{"compound": "molybdenum tin carbide Mo2SnC", "space_group": "P-6m2", "method": "HSE06 hybrid DFT", "bulk elastic modulus [GPa]": 214}
{"compound": "molybdenum cobalt boride MoCo2B2", "space_group": "I4/mmm", "method": "GGA-PBEsol", "bulk elastic modulus [GPa]": 323}
{"compound": "GaBAsSb", "space_group": "Pmm2", "method": "PET-MAD-S 1.6 (machine-learned potential)", "bulk elastic modulus [GPa]": 78}
{"compound": "ordered HgS0.2Se0.2Te0.6", "space_group": "Cm", "method": "Stillinger-Weber (force field)", "bulk elastic modulus [GPa]": 48}
{"compound": "Mo-Ir-Zn compound MoIr2Zn", "space_group": "P4/mmm", "method": "GGA-PBEsol", "bulk elastic modulus [GPa]": 269}
{"compound": "Ti-Rh-Zn compound Ti3RhZn2", "space_group": "P4mm", "method": "r2SCAN meta-GGA", "bulk elastic modulus [GPa]": 140}
{"compound": "Ag2UO4", "space_group": "I4/mmm", "method": "HISS+SOC", "bulk elastic modulus [GPa]": 102}
{"compound": "Au-Ag-In compound AuAg3In2", "space_group": "Pm", "method": "SevenNet-l3i5 (machine-learned potential)", "bulk elastic modulus [GPa]": 69}
{"compound": "cobalt nickel boride CoNiB2", "space_group": "Amm2", "method": "HSE06 hybrid DFT", "bulk elastic modulus [GPa]": 309}
{"compound": "barium silver phosphide Ba2AgP", "space_group": "R-3m", "method": "GGA-PBEsol", "bulk elastic modulus [GPa]": 24}
{"compound": "SnCsTeS2", "space_group": "P1", "method": "r2SCAN meta-GGA", "bulk elastic modulus [GPa]": 15}
{"compound": "calcium tantalum nitride Ca3TaN3", "space_group": "Cmcm", "method": "PET-OMat-S (machine-learned potential)", "bulk elastic modulus [GPa]": 81}